First-principles data

According to PW6B95-D3(BJ)//ωB97X-D3(BJ), the reactant complex of the gas-phase ligand exchange Ru(C2H5)Cp(CO)2 + Al(CH3)3 → Ru(C2H5)(CH3)(CO)2 + Al(CH3)2Cp (singlet state) (remark: not checked against measurements) has an enthalpy minus the summed enthalpies of the isolated reactants, all at 298 K of -36.7 kJ mol⁻¹.
According to PW6B95-D3(BJ)//ωB97X-D3(BJ), the exit-channel complex of the protolysis RhF5I(g) + HI(g) → RhF4I2(g) + HF(g) (doublet state) (remark: not checked against measurements; spin-contaminated; a ground state's spin is unsure) has an enthalpy minus the summed enthalpies of the isolated reactants, all at 298 K of -224.8 kJ mol⁻¹.
At the PW6B95-D3(BJ)//ωB97X-D3(BJ) level, the initial complex formed between Ta(CH3)3Cl2 and PH3 in the gas phase before protolytic cleavage to Ta(CH3)3(PH2)Cl and HCl (singlet state) (remark: not checked against measurements) shows an enthalpy minus the summed enthalpies of the isolated reactants, all at 298 K of -5.2 kJ mol⁻¹.
According to r²SCAN-D4//ωB97X-D3(BJ), the reactant-side complex (gas-phase ligand exchange, ReCl5 + AlI3 → ReCl4I + AlClI2) (2S+1 = 3) (remark: not checked against measurements; strong spin-orbit coupling is left out) has an enthalpy minus the summed enthalpies of the isolated reactants, all at 298 K of -54.1 kJ mol⁻¹.
At the PBE0-D3(BJ)//ωB97X-D3(BJ) level, an intermediate in the gas-phase ligand metathesis In(C2H5)2Cl + Zn(C2H5)2 → In(C2H5)3 + Zn(C2H5)Cl (singlet, containing both reactant and product bonds, off the reaction pathway) (remark: not checked against measurements) shows an enthalpy minus the summed enthalpies of the isolated reactants, all at 298 K of -58.0 kJ mol⁻¹.
At the ωB97M-V//ωB97X-D3(BJ) level, the reactant-side complex (gas-phase ligand exchange, Mo(CH3)F5 + Al(CH3)3 → Mo(CH3)2F4 + Al(CH3)2F) (singlet state) (remark: not checked against measurements) shows an enthalpy minus the summed enthalpies of the isolated reactants, all at 298 K of -38.7 kJ mol⁻¹.
At the PW6B95-D3(BJ)//ωB97X-D3(BJ) level, the reactant complex of the gas-phase protolysis Pt(CH3O)(MeCp)(CH3)2 + CH3OH → Pt(CH3O)2(MeCp)(CH3) + CH4 (singlet) (remark: not checked against measurements) shows an enthalpy minus the summed enthalpies of the isolated reactants, all at 298 K of -43.3 kJ mol⁻¹.
At the PW6B95-D3(BJ)//ωB97X-D3(BJ) level, the initial complex formed between HfHF3 and H2 in the gas phase before protolytic cleavage to HfH2F2 and HF (singlet state) (remark: not checked against measurements) shows an enthalpy minus the summed enthalpies of the isolated reactants, all at 298 K of -2.0 kJ mol⁻¹.
At the r²SCAN-D4//ωB97X-D3(BJ) level, the prereactive complex in the gas-phase abstraction reaction of O atoms with Nb(CH3)3Cl2 forming Nb(CH2)(CH3)2Cl2 and OH (2S+1 = 3) (remark: not checked against measurements) shows an enthalpy minus the summed enthalpies of the isolated reactants, all at 298 K of -333.4 kJ mol⁻¹.
At the PW6B95-D3(BJ)//ωB97X-D3(BJ) level, the Mo(C6H6)(CO)2···Si2H6 precursor complex on the gas-phase oxidative-addition pathway to Mo(C6H6)(SiH3)2(CO)2 (singlet state) (remark: not checked against measurements) shows an enthalpy minus the summed enthalpies of the isolated reactants, all at 298 K of -131.9 kJ mol⁻¹.
According to PBE0-D3(BJ)//ωB97X-D3(BJ) (ωB97X-V for some structures), the product complex (PC) for the ligand exchange WH3(O)F(g) + SiH4(g) → WH4(O)(g) + SiH3F(g) (singlet state) (remark: not checked against measurements) has an enthalpy minus the summed enthalpies of the isolated reactants, all at 298 K of -38.4 kJ mol⁻¹.
According to PBE0-D3(BJ)//ωB97X-D3(BJ) (ωB97X-V for some structures), the Ru(C6H6)···HBr precursor complex on the gas-phase oxidative-addition pathway to RuH(C6H6)Br (2S+1 = 3) (remark: not checked against measurements) has an enthalpy minus the summed enthalpies of the isolated reactants, all at 298 K of -59.1 kJ mol⁻¹.
At the PW6B95-D3(BJ)//ωB97X-D3(BJ) level, an intermediate of the gas-phase ligand exchange Zr(N(CH3)2)4 + SiH2Cl2 → Zr(N(CH3)2)3Cl + SiH2ClN(CH3)2 (singlet, with both the old and the new bonds) (remark: not checked against measurements) shows an enthalpy minus the summed enthalpies of the isolated reactants, all at 298 K of -63.8 kJ mol⁻¹.
At the r²SCAN-D4//ωB97X-D3(BJ) level, the exit-channel complex of the protolysis W(CH3O)2F4(g) + CH3OH(g) → W(CH3O)3F3(g) + HF(g) (singlet state) (remark: not checked against measurements) shows an enthalpy minus the summed enthalpies of the isolated reactants, all at 298 K of -23.0 kJ mol⁻¹.
According to ωB97M-V//ωB97X-D3(BJ), the reactant complex of the gas-phase protolysis Cu(dmap)2 + N2H4 → Cu(NH2NH)(dmap) + Hdmap (doublet; Hdmap: 1-dimethylamino-2-propanol, dmap: 1-dimethylamino-2-propoxide) (remark: not checked against measurements) has an enthalpy minus the summed enthalpies of the isolated reactants, all at 298 K of -47.2 kJ mol⁻¹.
According to PBE0-D3(BJ)//ωB97X-D3(BJ), an intermediate in the gas-phase ligand metathesis Mo(CH2CHCH2)4 + AlH3 → MoH(CH2CHCH2)3 + AlH2(CH2CHCH2) (in the singlet state, with the new bonds and those yet to be cleaved) (remark: not checked against measurements) has an enthalpy minus the summed enthalpies of the isolated reactants, all at 298 K of -80.7 kJ mol⁻¹.
At the PW6B95-D3(BJ)//ωB97X-D3(BJ) level, the initial complex formed between TaI5 and PH3 in the gas phase before protolytic cleavage to Ta(PH2)I4 and HI (singlet state) (remark: not checked against measurements) shows an enthalpy minus the summed enthalpies of the isolated reactants, all at 298 K of -79.4 kJ mol⁻¹.
At the r²SCAN-D4//ωB97X-D3(BJ) level, the reactant complex of the gas-phase protolysis Sc(MeCp)3 + N2H4 → Sc(NH2NH)(MeCp)2 + MeCpH (singlet; MeCpH: 1-methylcyclopentadiene) (remark: not checked against measurements) shows an enthalpy minus the summed enthalpies of the isolated reactants, all at 298 K of -66.6 kJ mol⁻¹.
According to PBE0-D3(BJ)//ωB97X-D3(BJ), the initial complex formed between WO2Cl2 and H2O2 in the gas phase before protolytic cleavage to WO2(OOH)Cl and HCl (singlet state) (remark: not checked against measurements) has an enthalpy minus the summed enthalpies of the isolated reactants, all at 298 K of -41.1 kJ mol⁻¹.
At the PBE0-D3(BJ)//ωB97X-D3(BJ) level, the product complex of the gas-phase silylation Hf(N(CH3)2)3Cp + SiH4 → Hf(N(CH3)2)2(SiH3)Cp + HN(CH3)2 (singlet state) (remark: not checked against measurements) shows an enthalpy minus the summed enthalpies of the isolated reactants, all at 298 K of 27.3 kJ mol⁻¹.
At the ωB97M-V//ωB97X-D3(BJ) level, an oxidative-addition intermediate for CoCl2(g) + N2H4(g) → Co(NH2)2Cl2(g) (quartet, with both the old and the new bonds) (remark: not checked against measurements) shows an enthalpy minus the summed enthalpies of the isolated reactants, all at 298 K of -116.2 kJ mol⁻¹.
At the PW6B95-D3(BJ)//ωB97X-D3(BJ) level, the reactant complex of the gas-phase oxidative addition TaHCp2 + HF → TaH2Cp2F (2S+1 = 3) (remark: not checked against measurements; strong spin-orbit coupling is left out) shows an enthalpy minus the summed enthalpies of the isolated reactants, all at 298 K of -36.2 kJ mol⁻¹.
According to PBE0-D3(BJ)//ωB97X-D3(BJ), the product complex of the gas-phase silylation WH2Cp2 + Si2Cl6 → WH(SiCl3)Cp2 + SiHCl3 (singlet state) (remark: not checked against measurements) has an enthalpy minus the summed enthalpies of the isolated reactants, all at 298 K of -105.1 kJ mol⁻¹.
According to ωB97M-V//ωB97X-D3(BJ), the reactant complex of the gas-phase ligand exchange Ir(CH2CHCHCH2)Cp + AlCl3 → Ir(CH2CHCHCH2)Cl + AlCpCl2 (singlet state) (remark: not checked against measurements) has an enthalpy minus the summed enthalpies of the isolated reactants, all at 298 K of -135.2 kJ mol⁻¹.
According to PW6B95-D3(BJ)//ωB97X-D3(BJ), the reactant complex of the gas-phase ligand exchange GaF3 + Si(CH3)3(N(CH3)2) → Ga(N(CH3)2)F2 + SiF(CH3)3 (singlet) (remark: not checked against measurements) has an enthalpy minus the summed enthalpies of the isolated reactants, all at 298 K of -177.3 kJ mol⁻¹.
At the r²SCAN-D4//ωB97X-D3(BJ) level, the RhCl(CO)···HBr precursor complex on the gas-phase oxidative-addition pathway to RhHBrCl(CO) (2S+1 = 3) (remark: not checked against measurements) shows an enthalpy minus the summed enthalpies of the isolated reactants, all at 298 K of -54.6 kJ mol⁻¹.
According to ωB97M-V//ωB97X-D3(BJ), the reactant complex of the gas-phase oxidative addition NbCp(CO)3 + SiH2Cl2 → NbH(SiHCl2)Cp(CO)3 (singlet state) (remark: not checked against measurements) has an enthalpy minus the summed enthalpies of the isolated reactants, all at 298 K of -58.4 kJ mol⁻¹.
According to PW6B95-D3(BJ)//ωB97X-D3(BJ), the reactant adduct of the vapor-phase abstraction step Ta(CH3)3Cl2 + OH → Ta(CH2)(CH3)2Cl2 + H2O (doublet state) (remark: not checked against measurements) has an enthalpy minus the summed enthalpies of the isolated reactants, all at 298 K of -199.0 kJ mol⁻¹.
At the PW6B95-D3(BJ)//ωB97X-D3(BJ) level, the gas-phase pre-insertion complex of Pt(CH3)2(CO)2 and SiCl2 leading to Pt(SiCl2CH3)(CH3)(CO)2 (singlet state) (remark: not checked against measurements) shows an enthalpy minus the summed enthalpies of the isolated reactants, all at 298 K of -51.7 kJ mol⁻¹.
At the r²SCAN-D4//ωB97X-D3(BJ) level, the reactant-side complex (gas-phase ligand exchange, IrCl3 + AlH(CH3)2 → IrHCl2 + Al(CH3)2Cl) (2S+1 = 3) (remark: not checked against measurements; strong spin-orbit coupling is left out) shows an enthalpy minus the summed enthalpies of the isolated reactants, all at 298 K of -170.4 kJ mol⁻¹.
At the ωB97M-V//ωB97X-D3(BJ) level, the reactant-side complex in the gas-phase protolytic ligand exchange HfF4 + HN(CH3)2 → Hf(N(CH3)2)F3 + HF (singlet state) (remark: not checked against measurements) shows an enthalpy minus the summed enthalpies of the isolated reactants, all at 298 K of -118.9 kJ mol⁻¹.
According to r²SCAN-D4//ωB97X-D3(BJ), the product complex (PC) for the ligand exchange NbHF4(g) + SiH4(g) → NbH2F3(g) + SiH3F(g) (singlet state) (remark: not checked against measurements) has an enthalpy minus the summed enthalpies of the isolated reactants, all at 298 K of 29.4 kJ mol⁻¹.